DFT results

r²SCAN run on YPd5Ag4 [Cmmm] finished: bulk modulus K = 129 GPa
r2SCAN+rVV10 run on Tl2Ga2SiSe6 [I4/mcm, #140] finished: bulk modulus K = 27 GPa
LDA run on Ni3Ge2Sb [P6/mmm] finished: bulk modulus K = 158 GPa
r²SCAN run on Mg8Ge3SiO16 [P-4m2, #115] finished: bulk modulus K = 180 GPa
r²SCAN run on TlPd2O4 [I41/a] finished: bulk modulus K = 138 GPa
r²SCAN run on Ti5AlBi [I4/mmm, #139] finished: bulk modulus K = 94 GPa
r²SCAN run on MoIrB [Pnma] finished: bulk modulus K = 326 GPa
r2SCAN+rVV10 run on PbGe6O14 [C2/m, #12] finished: bulk modulus K = 237 GPa
r2SCAN+rVV10 run on SeS3 [P21] finished: bulk modulus K = 12 GPa
r2SCAN+rVV10 run on YSiTe3 [R-3, #148] finished: bulk modulus K = 23 GPa
r²SCAN run on Mo2S3 [P21/m] finished: bulk modulus K = 105 GPa
r²SCAN run on CsHf8Ta8C8P4Se8 [P-6m2, #187] finished: bulk modulus K = 59 GPa